Simulation summary

Crystal & Symmetry & System & Theory & Substitution energy [eV] \\
\hline
WMoS4 & R3m & P substituting for S (site 4 of 4), 1 in 16 & r2SCAN+D3(BJ) & 1.83 \\
ThSc3As4 & Pm-3m & Ta substituting for Th, 1 in 4 & DFT (r2SCAN) & 1.72 \\